- trigonal MgCdInAsSe₂ in P3m1: GLLB-SC theoretical E_g,dir − E_g (GLLB-SC) 0.00 eV